First-principles data

Task: estimate the HSE06 on r2SCAN geometries result for the Ga interstitial defect in hydrogenated a-C with 36 at.% H (for q = 0, averaged over cells with only the lowest-energy site of each counted) (remark: not checked against measurements; the glass is a bond-switching model; charge or spin leaves the guest in some cells; the glass settled further in some cells).
Answer: solution energy (against a free Ga atom) -0.53 eV

Task: estimate the r2SCAN+rVV10 result for an m-HfO2 (001) slab in vacuum (P21/c, 6 cation layers) (2×1 cell, bare, doped with 2 N for O and 1 O vacancy per 53 Å² cell, dopants in the middle layers) (remark: not checked against measurements).
Answer: solution energy (taking up NH3 and giving off H2O) 3.438 eV per N and magnitude of the change on doping in the vacuum-level step 0.15 eV

Task: estimate the HSE06 on r2SCAN geometries result for an O atom (bonded to 4 In; 3.86 Å from the defect) at interstitial H (charge -1; as a hydroxyl; nearest metals Zn at 2.4 Å, Zn at 2.5 Å, In at 2.7 Å, Zn at 2.9 Å and Zn at 3.3 Å) in amorphous In-Ga-Zn oxide (In:Ga:Zn = 5:1:6) (remark: such values missed their lab check; a learned potential made the glass; it may ionize in a larger cell; metals trap two of the electrons, and in HSE06 such forms are almost never as stable as charge +1).
Answer: quadrupole coupling C_Q of ¹⁷O 3.16 MHz

Task: estimate the DFT (r2SCAN) result for an O atom (bonded to 3 In; 3.25 Å from the defect) at an O vacancy holding one H (charge -1; as H on metal; the missing O was bonded to 4 In; nearest metals Ga at 1.7 Å, In at 1.7 Å, In at 1.8 Å, In at 3.2 Å and Zn at 3.6 Å) in amorphous In-Ga-Zn-O (In:Ga:Zn = 4:1:1) (remark: such values missed their lab check; a learned potential made the glass; it may ionize in a larger cell; metals trap two of the electrons, and in HSE06 such forms are almost never as stable as charge +1).
Answer: quadrupole coupling C_Q of ¹⁷O 5.06 MHz and field-gradient asymmetry η 0.59